Computed values

When V on Si's site near the interface of SiO2 on the polar faces of 4H-SiC (1.3 Å into the 4H-SiC from interface 2, the C face, (000-1), of 4H-SiC against SiO2, at a site bonded to 4 C) is calculated with HISS (remark: one site in one model; a metastable level in HSE06; includes a wider rearrangement of the stack; not converged with the cell's size), the Fermi level above the 4H-SiC VBM at which charge states -2 and -3 have equal formation energy is 3.50 eV.